DFT results

r2SCAN on r2SCAN+rVV10 geometries predicts that a C atom (in a molecule with no bond to the surface; bonded to 3 H and C) of intact adsorbed BuPO3H2 on amorphous SiO2 with 4.1 OH per nm² (coverage 0.69 per nm²) (remark: one small patch, and a learned potential made the glass; the surface is metastable, as it has a lower form) has a Bader effective charge of carbon in the ground state of 0.12 e, a Q_Bader of C (final state, incl. core-hole charge) of -1.09 e and a core-hole-induced increase in the adsorbate's Bader electron count (overestimates CT) of 0.05.

r2SCAN on r2SCAN+rVV10 geometries predicts that a C atom (bonded to 3 H and C, and to Ti of the surface) of intact adsorbed AlEt3 on bare (001) surface of C54-TiSi2 (at a coverage of 0.64/nm²) (remark: the thin slab distorts; the surface is metastable, as it has a lower form) has a Bader effective charge of carbon in the ground state of 0.00 e, a Q_Bader of C (final state, incl. core-hole charge) of -1.12 e and a core-hole-induced increase in the adsorbate's Bader electron count (overestimates CT) of 0.42.

r2SCAN on r2SCAN+rVV10 geometries predicts that a C atom (bonded to 3 H and Ga, and to Ti of the surface) of intact adsorbed GaMe3 on clean TiN(100) surface (at a coverage of 0.86/nm²) (remark: the hole is probably overscreened in this small cell) has a Q_Bader of C (final state, incl. core-hole charge) of -1.28 e and a core-hole-induced increase in the adsorbate's Bader electron count (overestimates CT) of 0.39.

r2SCAN on r2SCAN+rVV10 geometries predicts that a C atom (in C4H10Al; bonded to 3 H and C; 3.9 Å above the adsorbate-free surface's top heavy atom) of reacted AlEt3 (split into C4H10Al (on Mo) and C2H5 (on Mo)) on uncovered (110) face of molybdenum (at a coverage of 0.89/nm²) (remark: other products may be lower) has a Bader effective charge of carbon in the ground state of 0.00 e, a Q_Bader of C (final state, incl. core-hole charge) of -1.08 e and a core-hole-induced increase in the adsorbate's Bader electron count (overestimates CT) of 0.57.

r2SCAN on r2SCAN+rVV10 geometries predicts that a C atom (bonded to 3 H and Si; one of 2 alike) of intact adsorbed SiMe2(NMe2)2 on fluorinated m-HfO2(-111) at a coverage of 18.3 F atoms nm⁻² (at a coverage of 0.76/nm²) (remark: the surface is metastable, as it has a lower form; a bond of the surface opens) has a Bader effective charge of carbon in the ground state of -0.79 e, a Q_Bader of C (final state, incl. core-hole charge) of -1.39 e, a core-hole-induced increase in the adsorbate's Bader electron count (overestimates CT) of 0.08 and a full span of initial-state C 1s XPS shifts within the set of like atoms (highest − lowest) of 0.25 eV.

r2SCAN on r2SCAN+rVV10 geometries gives a C atom (in C6H18N3Sn; bonded to 3 H and N; one of 6 alike) of reacted Sn(NMe2)4 (split into C6H18N3Sn (on Ir) and C2H6N (on Ir)) on uncovered (111) face of iridium (at a coverage of 0.98/nm²) (remark: other products may be lower) a Bader effective charge of carbon in the ground state of 0.32 e, a Q_Bader of C (final state, incl. core-hole charge) of -0.80 e, a core-hole-induced increase in the adsorbate's Bader electron count (overestimates CT) of 0.62 and a full span of initial-state C 1s XPS shifts within the set of like atoms (highest − lowest) of 0.16 eV.

r2SCAN on r2SCAN+rVV10 geometries gives a C atom (in C2H6In; bonded to 3 H and In; one of 2 alike) of the adsorbed product of the step N-H* + InMe3 → N-InMe2* + CH4 on NH2/NH-terminated β-Si3N4(0001) with 6.0 NH2 nm⁻² and 6.0 NH nm⁻² (at a coverage of 0.67/nm²) (remark: the product may have lower forms) a Bader effective charge of carbon in the ground state of -0.37 e, a Q_Bader of C (final state, incl. core-hole charge) of -1.18 e, a core-hole-induced increase in the adsorbate's Bader electron count (overestimates CT) of 0.18 and a full span of initial-state C 1s XPS shifts within the set of like atoms (highest − lowest) of 0.10 eV.

r2SCAN on r2SCAN+rVV10 geometries predicts that a C atom (in C5H4; bonded to H and 2 C, and to Ru of the surface; C-C 1.41 to 1.47 Å, C-surface Ru 2.46 Å; one of 2 alike) of the adsorbed product of the step C5H5* → C5H4* + H* (earlier: Cp is adsorbed alone) on uncovered (0001) face of ruthenium (at a coverage of 0.99/nm²) (remark: the product may have lower forms) has a Bader effective charge of carbon in the ground state of -0.17 e, a Q_Bader of C (final state, incl. core-hole charge) of -1.21 e and a core-hole-induced increase in the adsorbate's Bader electron count (overestimates CT) of 0.81.

r2SCAN on r2SCAN+rVV10 geometries gives a C atom (in C2H5S; bonded to 3 H and C) of reacted EtSH (split into C2H5S (on Si) and H (on Si)) on clean NiSi(010) surface (indexed in Pnma with b as the shortest axis) (at a coverage of 0.89/nm²) (remark: the thin slab distorts; the surface is metastable, as it has a lower form; other products may be lower) a Bader effective charge of carbon in the ground state of 0.11 e, a Q_Bader of C (final state, incl. core-hole charge) of -1.10 e and a core-hole-induced increase in the adsorbate's Bader electron count (overestimates CT) of 0.39.

r2SCAN on r2SCAN+rVV10 geometries predicts that a C atom (in C8H12Pt; bonded to 3 H and C) of reacted Pt(MeCp)Me3 (split into C8H12Pt (on Al and Ru), CH3 (on Al and Ru) and H (on Ru)) on bare RuAl(110) (coverage 1.00 per nm²) (remark: other products may be lower) has a Bader effective charge of carbon in the ground state of -0.03 e, a Q_Bader of C (final state, incl. core-hole charge) of -1.14 e and a core-hole-induced increase in the adsorbate's Bader electron count (overestimates CT) of 0.62.

r2SCAN on r2SCAN+rVV10 geometries gives a C atom (bonded to 2 H, N and C) of intact adsorbed HNEtMe on p(2×2) asymmetric-dimer reconstruction of clean Si(100) (at a coverage of 0.85/nm²) a Bader effective charge of carbon in the ground state of 0.30 e, a Q_Bader of C (final state, incl. core-hole charge) of -0.79 e and a core-hole-induced increase in the adsorbate's Bader electron count (overestimates CT) of 0.18.

r2SCAN on r2SCAN+rVV10 geometries gives a C atom (bonded to 3 H and C) of intact adsorbed Pt(MeCp)Me3 on clean α-Al2O3(0001) (at a coverage of 0.73/nm²) a Bader effective charge of carbon in the ground state of 0.01 e, a Q_Bader of C (final state, incl. core-hole charge) of -1.14 e and a core-hole-induced increase in the adsorbate's Bader electron count (overestimates CT) of 0.07.

r2SCAN on r2SCAN+rVV10 geometries predicts that a C atom (in C7H10Pt; bonded to 3 C and Pt) of reacted Pt(MeCp)Me3 (split into C7H10Pt (on Co) and 2 × CH3 (on Co)) on uncovered (0001) face of cobalt (at a coverage of 1.19/nm²) (remark: other products may be lower) has a Bader effective charge of carbon in the ground state of -0.07 e, a Q_Bader of C (final state, incl. core-hole charge) of -1.18 e and a core-hole-induced increase in the adsorbate's Bader electron count (overestimates CT) of 0.92.

r2SCAN on r2SCAN+rVV10 geometries gives a C atom (in C2H5; bonded to 3 H and C) of reacted GaEt3 (split into C4H10Ga (on O) and C2H5 (on Ga)) on clean amorphous InGaZnO4 surface (at a coverage of 0.86/nm²) (remark: one small patch, and a learned potential made the glass; other products may be lower) a Bader effective charge of carbon in the ground state of 0.04 e, a Q_Bader of C (final state, incl. core-hole charge) of -1.10 e and a core-hole-induced increase in the adsorbate's Bader electron count (overestimates CT) of 0.20.

r2SCAN on r2SCAN+rVV10 geometries gives a C atom (in C5H7O2; bonded to 2 C and O) of reacted acetylacetone (enol) (split into C5H7O2 (on Al and N) and H (on N)) on clean AlN(10-10) surface (at a coverage of 1.08/nm²) (remark: other products may be lower) a Bader effective charge of carbon in the ground state of 0.34 e, a Q_Bader of C (final state, incl. core-hole charge) of -0.65 e and a core-hole-induced increase in the adsorbate's Bader electron count (overestimates CT) of 0.22.

r2SCAN on r2SCAN+rVV10 geometries gives a C atom (in CO; bonded to O, and to 4 W of the surface) of the adsorbed product of the step CoCp(CO)2 → Co(C5H5)(CO)* + CO* on uncovered (110) face of tungsten (at a coverage of 0.88/nm²) (remark: the product may have lower forms) a Bader effective charge of carbon in the ground state of 0.07 e, a Q_Bader of C (final state, incl. core-hole charge) of -0.54 e and a core-hole-induced increase in the adsorbate's Bader electron count (overestimates CT) of 1.08.

r2SCAN on r2SCAN+rVV10 geometries predicts that a C atom (in C2H6N; bonded to 3 H and N; one of 2 alike) of the adsorbed product of the step Hf(NMe2)4 → Hf(NMe2)3* + NMe2* on uncovered (111) face of aluminum (at a coverage of 0.91/nm²) (remark: the product may have lower forms) has a Bader effective charge of carbon in the ground state of 0.39 e, a Q_Bader of C (final state, incl. core-hole charge) of -0.74 e and a core-hole-induced increase in the adsorbate's Bader electron count (overestimates CT) of 0.49.

r²SCAN predicts that a defect pair of a Si monovacancy and an O-on-C substitution (V_{Si}–O_{C}) in 4H-SiC (4H polytype, charge -2, on the Si site with 4 C at 1.88 to 1.89 Å and the C site with 4 Si at 1.88 to 1.90 Å, atom: C with 3 Si at 1.77 to 1.78 Å, 2.1 Å from the defect) has a ground-state partial charge on carbon from Bader analysis of -2.64 e and a defect-induced change in the Bader charge on carbon of 0.09 e.

r2SCAN on r2SCAN+rVV10 geometries predicts that a C atom (in C2H6N; bonded to 3 H and N; C-N 1.45 Å) of the adsorbed product of the step Hf(NMe2)4 → Hf(NMe2)3* + NMe2* on unfunctionalized (10-10) face of ZnO in the wurtzite structure (at a coverage of 0.75/nm²) (remark: the product may have lower forms) has a Bader effective charge of carbon in the ground state of 0.36 e, a Q_Bader of C (final state, incl. core-hole charge) of -0.74 e and a core-hole-induced increase in the adsorbate's Bader electron count (overestimates CT) of 0.20.

r2SCAN on r2SCAN+rVV10 geometries gives a C atom (in C3H9Si; bonded to 3 H and Si; one of 3 alike) of reacted SiHMe3 (split into C3H9Si (on O) and H (on Zr)) on clean monoclinic ZrO2(-111) surface (at a coverage of 0.75/nm²) (remark: other products may be lower) a Bader effective charge of carbon in the ground state of -0.79 e, a Q_Bader of C (final state, incl. core-hole charge) of -1.41 e, a core-hole-induced increase in the adsorbate's Bader electron count (overestimates CT) of 0.12 and a full span of initial-state C 1s XPS shifts within the set of like atoms (highest − lowest) of 0.31 eV.

r²SCAN predicts that a defect pair of a N-on-O substitution and a C-on-O substitution (N_{O}–C_{O}) in beta-Ga2O3 (C2/m) (charge +1, on the O site with 3 Ga at 1.84 to 1.94 Å, atom: C with 1 N at 1.30 Å and 2 Ga at 1.96 to 2.06 Å, part of the defect) has a ground-state partial charge on carbon from Bader analysis of 0.02 e.